When neutral W on the Ge site (W_Ge) in WCoGe₂Si₂ in #123 (vs. pure elements, 24 atoms/cell) is calculated with DFT-PBEsol, the formation energy is 1.29 eV.
When a neutral Sb monovacancy (V_Sb) (next to 2 Al and 2 In) in InAl₃AsSb₃ in #6 (vs. pure elements, 32 atoms/cell) is calculated with PET-OMat-S (machine-learned potential), the formation energy is 1.90 eV.
When a neutral Sc vacancy (next to 12 Cu, 3 Pd and 1 Sc) in Sc3PdCu8 in P3m1 (36-atom cell, from the pure elements) is calculated with PET-MAD-S 1.6 (machine-learned potential), the formation energy is 3.24 eV.
We ran DFT-PBEsol on a neutral Se monovacancy (V_Se) (site 2 of 2) in Cd₂SSe in #24 (vs. pure elements, 32 atoms/cell) and found that its formation energy is 2.75 eV.
When a neutral Ti monovacancy (V_Ti) (site 2 of 2) in Ti₄BiN₂S in #187 (vs. pure elements, 32 atoms/cell) is calculated with hybrid DFT (HSE06) (remark: doubtful: it includes the strain energy of another functional's geometry), the formation energy is 1.86 eV.
When a neutral Te monovacancy (V_Te) in CdZn₂S₂Te in #156 (vs. pure elements, 24 atoms/cell) is calculated with DFT (LDA) (remark: doubtful: it includes the strain energy of another functional's geometry), the formation energy is 3.64 eV.
When neutral Ta on the Te site (Ta_Te) (site 2 of 3) in TaW₃S₅Te₃ in #6 (vs. pure elements, 24 atoms/cell) is calculated with PET-OMat-S (machine-learned potential) (remark: doubtful: it includes the strain energy of another functional's geometry), the formation energy is 3.06 eV.
We ran r2SCAN+rVV10 on a neutral K monovacancy (V_K) in K₂Pb₂O₃ in #199 (vs. pure elements, 28 atoms/cell) and found that its formation energy is 3.63 eV.